First-principles data

- tetragonal TiHfPb2O6 [#107], neutral V_O defect (next to 1 Ti), supercell size: 30 atoms: PBE average outward displacement of the defect's nearest neighbors 0.392 Å, maximum atomic displacement in the host lattice 0.392 Å
- tetragonal Ga3P2Sb [#119], neutral Ga_P defect, supercell size: 30 atoms: PBEsol average outward displacement of the defect's nearest neighbors 0.046 Å, maximum atomic displacement in the host lattice 0.145 Å